Computed values

Within r2SCAN+rVV10 with HSE06 band edges, Fm-3m HoAs(100) on C2/c Y2SiO5(10-1) (remark: this method failed a lab check: a barrier's change between two metals on one substrate; 4f levels left out) is found to have an n-type SBH of 2.29 eV and a p-type SBH of 4.27 eV.

Within r2SCAN+rVV10 with HSE06 band edges, a hexagonal Cr2AlC (0001) contact to cubic BaO (100) (remark: this method failed a lab check: a barrier's change between two metals on one substrate) is found to have an n-type SBH of 0.708 eV and a p-type SBH of 2.52 eV.

an α-Al (111) contact to InSe (0001) (P6_3/mmc), coincidence cell 2 was studied in r2SCAN+rVV10 with HSE06 band edges (remark: this method failed a lab check: a barrier's change between two metals on one substrate), where its n-type SBH equals -0.203 eV and its p-type SBH equals 1.32 eV.

Within r2SCAN+rVV10 with HSE06 band edges, an anti-ThCr2Si2-type La2BiO2 (101) contact to post-perovskite CaPtO3 (010) (remark: this method failed a lab check: a barrier's change between two metals on one substrate) is found to have an n-type SBH of 1.60 eV and a p-type SBH of 1.51 eV.

monolayer SnO contacted by Ta2Se was studied in r2SCAN+rVV10 with HSE06 band edges (remark: this method failed a lab check: a barrier's change between two contacts, against spectra), where its n-type SBH equals 1.61 eV and its p-type SBH equals 2.38 eV.

P63/mmc Nb2AlC(0001) on Pm-3m KMgF3(100) was studied in r2SCAN+rVV10 with HSE06 band edges (remark: this method failed a lab check: a barrier's change between two metals on one substrate), where its n-type SBH equals 2.81 eV and its p-type SBH equals 6.99 eV.

Within r2SCAN+rVV10 with HSE06 band edges, Rh(111) on LiNbO3(11−20) (lithium niobate structure) is found to have an n-type SBH of 1.40 eV.

a fcc Au (110) contact to ferroelectric orthorhombic ZrO2 (110), coincidence cell 3 was studied in r2SCAN+rVV10 with HSE06 band edges (remark: this method failed a lab check: a barrier's change between two metals on one substrate), where its n-type SBH equals 2.25 eV and its p-type SBH equals 3.25 eV. Experimentally, Au on ZrO2 has a Schottky barrier for electrons of 3.5 eV (ALD film on (100) Si, internal photoemission).

Fm-3m Ag(100) on P-3m1 SrZn2P2(0001) was studied in r2SCAN+rVV10 with HSE06 band edges (remark: this method failed a lab check: a barrier's change between two metals on one substrate), where its n-type SBH equals 0.605 eV and its p-type SBH equals 0.840 eV.

a fcc Pt (111) contact to hexagonal MoTe2 (0001) was studied in r2SCAN+rVV10 with HSE06 band edges (remark: this method failed a lab check: a barrier's change between two metals on one substrate), where its n-type SBH equals 0.536 eV and its p-type SBH equals 0.672 eV. When Pt on MoTe2 is measured, the Schottky barrier for holes is 40 meV, or 0.04 eV (exfoliated channel, flat-band condition, thermionic emission).

Within r2SCAN+rVV10 with HSE06 band edges, an orthorhombic Ir2Si (010) contact to γ-Sr2GeSe4 (100) (remark: this method failed a lab check: a barrier's change between two metals on one substrate) is found to have an n-type SBH of 1.24 eV and a p-type SBH of 1.40 eV.

Within r2SCAN+rVV10 with HSE06 band edges, a face-centered cubic Ag (100) contact to sodalite-type Ca4Al6O13 (100), coincidence cell 2 (remark: this method failed a lab check: a barrier's change between two metals on one substrate) is found to have an n-type SBH of 1.54 eV and a p-type SBH of 4.06 eV.

a cubic LaSe (100) contact to cubic CdTe (100) was studied in r2SCAN+rVV10 with HSE06 band edges (remark: this method failed a lab check: a barrier's change between two metals on one substrate), where its n-type SBH equals -0.339 eV and its p-type SBH equals 1.63 eV.

Within r2SCAN+rVV10 with HSE06 band edges, an α-Al (110) contact to rhombohedral In6WO12 (11-20), coincidence cell 3 (remark: this method failed a lab check: a barrier's change between two metals on one substrate) is found to have an n-type SBH of 0.000554 eV and a p-type SBH of 3.72 eV.

Within r2SCAN+rVV10 with HSE06 band edges, a tetragonal ZrH2 (101) contact to hexagonal ScAl3C3 (0001), coincidence cell 2 (remark: this method failed a lab check: a barrier's change between two metals on one substrate) is found to have an n-type SBH of 0.678 eV and a p-type SBH of 0.0523 eV.

Within r2SCAN+rVV10 with HSE06 band edges, Fd-3m SrPd2(100) on Fd-3m Si(100) (remark: this method failed a lab check: a barrier's change between two metals on one substrate) is found to have an n-type SBH of 0.649 eV and a p-type SBH of 0.466 eV.

Within r2SCAN+rVV10 with HSE06 band edges, Pnma Ni2Si(001) on F-43m AlSb(110) (remark: this method failed a lab check: a barrier's change between two metals on one substrate) is found to have an n-type SBH of 0.865 eV and a p-type SBH of 0.689 eV.

the rhombohedral trifluoride-structured AlF3 (11−20)–Al (001) interface was studied in r2SCAN+rVV10 with HSE06 band edges, where its n-type SBH equals 1.20 eV.

Within r2SCAN with HSE06 band edges, the HfSi/CdTe (110) metal-semiconductor junction (remark: this method failed a lab check: a barrier's change between two contacts on one III–V crystal; this method failed a lab check: a barrier's change between two nitrides or other such compounds on Si or Ge) is found to have an n-type SBH of 0.275 eV and a p-type SBH of 0.968 eV.

a NaCl-type ErAs (100) contact to cubic BaTe (100) was studied in r2SCAN+rVV10 with HSE06 band edges (remark: this method failed a lab check: a barrier's change between two metals on one substrate; 4f levels left out), where its n-type SBH equals 1.03 eV and its p-type SBH equals 1.01 eV.

the rock salt-structured KCl (001)–Ni (111) interface was studied in r2SCAN+rVV10 with HSE06 band edges, where its n-type SBH equals 2.69 eV.

Within r2SCAN+rVV10 with HSE06 band edges, Fm-3m Al(111) on P42/mnm TiO2(110), fit 3 (remark: this method failed a lab check: a barrier's change between two metals on one substrate) is found to have an n-type SBH of 0.375 eV and a p-type SBH of 3.00 eV.

Within r2SCAN+rVV10 with HSE06 band edges, a tetragonal Zr2Si (211) contact to sillenite Bi12GeO20 (110) (remark: this method failed a lab check: a barrier's change between two metals on one substrate) is found to have an n-type SBH of 1.18 eV and a p-type SBH of 2.20 eV.

Immm V3B4(110) on P212121 GeF2(011) was studied in r2SCAN+rVV10 with HSE06 band edges (remark: this method failed a lab check: a barrier's change between two metals on one substrate), where its n-type SBH equals 3.20 eV and its p-type SBH equals 1.94 eV.